Simulation summary

| Crystal | Space group | Case | Functional | Remark | Result |
|---|---|---|---|---|---|
| (010)-oriented BPt₂ surface | #58 | 11.2 Å thick film | r2SCAN | - | work function Φ 5.08 eV |
| W2Mo2S5Te3 | Pm | neutral W-on-Mo antisite (next to 4 S and 2 Te), 24-atom cell | r2SCAN+rVV10 | - | average outward movement of the atoms coordinating the defect site -0.002 angstrom; largest displacement magnitude among host-lattice atoms 0.007 angstrom |
| GeMgRh₄Zn₂ | #123 | Ni-for-Zn substitution (site 2 of 2), on 1 of 8 sublattice sites | PBEsol | - | density of electronic states g(E) within roughly 0.4 eV on either side of the Fermi level 0.462 states/eV per atom; spin polarisation of the electronic states near the Fermi level -8.44 %; total magnetic moment per cell 0.856 μ_B; highest spin magnetic moment among all atomic sites 0.492 μ_B |
| (010)-oriented PtSi₂Ti surface | #31 | 16.7 Å thick film | r2SCAN | - | density of electronic states g(E) within roughly 0.2 eV on either side of the Fermi level 0.541 states/eV per atom |
| CNSn₂Zr₄ | #164 | - | r2SCAN+rVV10+SOC | doubtful: it includes the strain energy of another functional's geometry | E_f -1.12 eV/atom |
| HfSSe | #12 | two-dimensional (2D) nanosheet, 2-layer | mTASK | - | harmonic average of the effective mass of holes over crystal directions 0.243 m0 |
| Hf₂Se₅SnTe | #8 | two-dimensional (2D) nanosheet, thickness 1 layer | r2SCAN+D3(BJ) | doubtful | E_vac − E_VBM 5.67 eV |
| Ag3Zn2F8 | C2/m | - | PBEsol | - | θD from the mean sound velocity 172.1 K |
| As₂In₆PSb₃ | #8 | neutral As vacancy (site 2 of 2), 24-atom cell, chemical potentials of the pure elements | PBEsol | doubtful: it relaxed to a cell whose proportions differ from the given one's by over 8% | defect formation energy 1.99 eV |
| OsOCl2 | Immm | sheet, 1 layer | HSE06+D3(BJ) | doubtful | work function Φ 5.33 eV |
| Mg₃Pb₁₂S₁₀Se₃Te₂ | #1 | widely separated impurity pair | MACE-MPA-0 (machine-learned potential) | - | energy change ΔE on forming the pair from isolated defects -0.022 eV |
| CdS₁₂Ta₅ | #189 | two solute atoms near each other | r2SCAN+D3(BJ) | doubtful: the cells may differ in a second way, such as a distortion that only some of them made, so their differences needn't come from the stated change | energy change ΔE on forming the pair from isolated defects 0.667 eV |
| Mg₅P₈ | #12 | neutral Mg antisite on the P site (site 1 of 3), P-rich limit, 26-atom supercell | LDA | doubtful: it includes the strain energy of another functional's geometry | defect formation energy 3.51 eV |
| (001)-oriented Ir₆NbTi₅ surface | #71 | 12.2 Å thick film | PBEsol | - | density of electronic states g(E) within roughly 0.2 eV on either side of the Fermi level 0.928 states/eV per atom |
| Ni2CoIn2 | P-3m1 | - | r2SCAN | - | magnetic moment 0.54 μB/atom |
| Al₅InP₆ | #21 | neutral In antisite on the P site (next to 4 Al), 24-atom cell, chemical potentials of the pure elements | PBEsol | - | defect formation energy 3.78 eV |
| MgZn2-type BaMg₂ | - | neutral Mg vacancy (6-fold site), periodic cell with 36 atoms | HSEsol | - | density of electronic states g(E) within roughly 0.4 eV on either side of the Fermi level 0.709 states/eV per atom |
| AsCr₃Cu₂S₈ | #166 | neutral As antisite on the Cr site, periodic cell with 28 atoms | PBEsol | - | density of electronic states g(E) within roughly 0.4 eV on either side of the Fermi level 0.318 states/eV per atom; spin polarisation of the electronic states near the Fermi level 48.74 %; total magnetic moment per cell 11.6 μ_B; highest spin magnetic moment among all atomic sites 2.472 μ_B |
| HfPd₃SeTe₇ | #156 | P-for-Te substitution (site 2 of 7), on 1 of 21 sublattice sites | rVV10 | - | substitutional energy 0.70 eV |
| Al₄CuNi₃ | #229 | neutral Cu vacancy, periodic cell with 32 atoms | PBEsol | - | density of electronic states g(E) within roughly 0.4 eV on either side of the Fermi level 0.379 states/eV per atom |
| Ti4V2C3N3 | P3m1 | O substituting for N (site 2 of 3), 11.1% O | TM | - | density of electronic states g(E) within roughly 0.4 eV on either side of the Fermi level 0.416 states/eV per atom |
| Ho₂O₃ | #164 | - | r2SCAN | not the ground state; doubtful: the cell isn't fully relaxed | highest spin magnetic moment among all atomic sites 3.912 μ_B |
| ordered Hf₀.₆Zr₀.₄Se₁.₂Te₀.₈ | #156 | neutral Se antisite on the Te site (site 1 of 4), periodic cell with 45 atoms | OFR2 | - | density of electronic states g(E) within roughly 0.4 eV on either side of the Fermi level 0.214 states/eV per atom |
| B₂BeMg₂Rh₅ | #127 | Ga-for-B substitution, on 1 of 8 sublattice sites | r2SCAN | doubtful: it includes the strain energy of another functional's geometry | substitutional energy 1.50 eV |